DFT (r2SCAN) gives V_K[0] in K₂GeAs₂ (space group Ibam, No. 72) (30-atom cell, from the pure elements) a defect formation energy of 2.21 eV.
DFT (PBE) gives a neutral Si vacancy (3-fold site) in Si2CGe (space group P63mc) (32-atom cell, from the pure elements) (remark: doubtful: it includes the strain energy of another functional's geometry) a defect formation energy of -1.02 eV.
DFT (PBEsol) gives Ge_Si[0] in Ti₃Co₃GeSi₂ (space group P31m, No. 157) (27-atom cell, from the pure elements) a defect formation energy of 0.52 eV.
PBE+D4 gives a neutral In-on-Se antisite (site 1 of 2) in epsilon-InSe (space group P-6m2) (under -2% of biaxial strain in the (0001) plane, 32-atom cell, In-rich) (remark: doubtful: it includes the strain energy of another functional's geometry) a defect formation energy of 1.51 eV.
DFT (r2SCAN) gives V_Sn[0] in half-Heusler ZrPdSn (24-atom cell, from the pure elements) a defect formation energy of 4.41 eV.
DFT (r2SCAN) predicts that a neutral Eu vacancy in EuO (space group Fm-3m) (32-atom cell, O-rich) (remark: doubtful: it includes the strain energy of another functional's geometry) has a defect formation energy of -4.29 eV.
DFT (LDA) gives Oᵢ[0] in Cu3Au-type HfIr₃ (32-atom cell, Hf-rich) (remark: doubtful: it includes the strain energy of another functional's geometry) a defect formation energy of -0.57 eV.
MACE-MPA-0 (machine-learned potential) gives Gaᵢ[0] in L12 LuGa₃ (32-atom cell, Lu-rich) a defect formation energy of 1.51 eV.
PET-OMat-S (machine-learned potential) predicts that P_As[0] (site 2 of 2) in In₄GaP₃As₂ (space group Cm, No. 8) (30-atom cell, from the pure elements) has a defect formation energy of -0.04 eV.
PET-MAD-S 1.6 (machine-learned potential) predicts that Zn_As[0] in β-BaZn₂As₂ (space group I4/mmm, No. 139) (25-atom cell, from the pure elements) has a defect formation energy of 2.74 eV.
MACE-MPA-0 (machine-learned potential) gives V_O[0] (next to 3 In and 1 Mg) in MgCdIn₄O₈ (space group F-43m, No. 216) (28-atom cell, from the pure elements) a defect formation energy of 4.87 eV.
DFT (PBE) gives Zrᵢ[0] in ordered Hf₀.₅Zr₀.₅O₂ (space group I4₁/a, No. 88) (24-atom cell, from the pure elements) (remark: doubtful: it includes the strain energy of another functional's geometry) a defect formation energy of 4.03 eV.
DFT (PBEsol) predicts that a neutral O vacancy in CdO (space group Fm-3m) (32-atom cell, Cd-rich) has a defect formation energy of 0.62 eV.
DFT (PBEsol) predicts that a neutral Zn vacancy in ZnGeN2 (space group R3m) (under -0.8% of biaxial strain in the (0001) plane (on the ordered crystal's own axes), 28-atom cell, from the pure elements) has a defect formation energy of 4.02 eV.
r²SCAN+D4 predicts that V_Ga[0] (site 3 of 3) in Ga₇P₄As₃ (space group R3, No. 146) (42-atom cell, from the pure elements) (remark: doubtful) has a defect formation energy of 4.69 eV.
PET-OMat-S (machine-learned potential) predicts that In_P[0] in InAl₂As₂P (space group P3m1, No. 156) (54-atom cell, from the pure elements) has a defect formation energy of 2.99 eV.